Simulation summary

alpha-cristobalite SiO2 (101) surface carrying 4.9 × 10¹⁴ single silanols/cm², band of the Hf-O stretch of O bonded to Hf and Zn (mixed with the motion of the slab's own bonds; one mode per cell) at the reacting site after the step Zn-O-H* + Hf(NMe2)4 → Zn-O-Hf(NMe2)3* + HNMe2 (earlier: ZnMe2 binds at O-H and loses Me as CH4, then H2O replaces the grafted group's Me with OH, releasing CH4), 1.6 nm² surface cell by r²SCAN+rVV10 (remark: the product may have lower forms; less sure, as it couples to atoms that were held) → assigned motion's contribution to the vibrational band 75 %